First-principles data

amorphous Ga2O3, Ga atom (neighbours O at 1.95, 2.01, 2.01, 2.02 and 2.34 Å; H at 1.54 Å; nearest metal Ga at 2.94 Å; 1.54 Å from the defect) at an O vacancy holding one H (charge -1; as H on metal; the missing O was bonded to 3 Ga; nearest metals Ga at 1.7 Å, Ga at 1.7 Å, Ga at 2.0 Å, Ga at 3.3 Å and Ga at 3.3 Å) | r2SCAN (remark: not checked against measurements; a learned potential made the glass; metals trap two of the electrons; without the cell's charged background, about 0.2 eV higher per unit of positive charge; with the core hole its sign may differ) | Ga 1s BE shift (initial state only) vs. mean Ga BE of the defect-free film -0.40 eV | initial-state ΔBE(Ga 1s) vs. the same atom without the defect -0.68 eV
amorphous GaZnO_x (Ga/Zn = 1/1), Ga atom (bonded to 5 O; 3.96 Å from the defect) at an O vacancy (charge 0; the missing O was bonded to 4 Zn; nearest metals Zn at 1.8 Å, Zn at 1.8 Å, Zn at 1.9 Å, Zn at 3.0 Å and Ga at 3.3 Å) | r2SCAN (remark: not checked against measurements; a learned potential made the glass; with the core hole its sign may differ) | Ga 1s BE shift (initial state only) vs. mean Ga BE of the defect-free film 0.24 eV | initial-state ΔBE(Ga 1s) vs. the same atom without the defect 0.07 eV